Computed values

We ran r²SCAN on a Ga atom (bonded to 4 O; 3.73 Å from the defect) at an O vacancy holding one H (charge -1; as H on metal; the missing O was bonded to 2 In and 1 Ga; nearest metals In at 1.9 Å, In at 2.5 Å, Ga at 3.1 Å, Ga at 3.7 Å and Ga at 3.8 Å) in a-InGaZnO4 (remark: such values missed their lab check; a learned potential made the glass; it may ionize in a larger cell; metals trap two of the electrons, and in HSE06 such forms are almost never as stable as charge +1) and found that its quadrupole coupling C_Q of ⁷¹Ga is -13.2 MHz and its field-gradient asymmetry η is 0.82.